Compound, Case, Functional, Remark, Length of the new Mo-H bond in the product [angstrom]
"β-Si3N4(0001) with 6.0 OH and 6.0 NH per nm², carrying the product of Mo(CO)6 → Mo(CO)5* + CO", "reaction Mo(CO)5* + H2 → Mo(CO)4(H2)* + CO, 1.50 nm² cell", r2SCAN+rVV10, the slab has a lower form, 2.03